Computed values

When Pd replacing Hf (Pd_{Hf}) in baddeleyite-type hafnium dioxide (total magnetic moment 1 μB for q = -1 and 0 μB for q = -2, metastable configuration at q = -1) is calculated with r²SCAN (remark: a lower electronic state was found; the carrier changes its orbital on the way; the host also self-traps holes; such barriers missed their lab check, and real ones can be far lower), the hole capture barrier from Marcus theory (initial charge state -2) is 0.01 eV.
When an interstitial Ca atom (Ca_{i}) in diamond cubic elemental silicon (M_tot = 1 μ_B at q = +1, M_tot = 2 μ_B at q = 0) is calculated with HSE (remark: the spin is unsure; depends on the cell's size; such barriers missed their lab check, and real ones can be far lower), the Marcus barrier for electron capture in charge state +1 is 0.01 eV.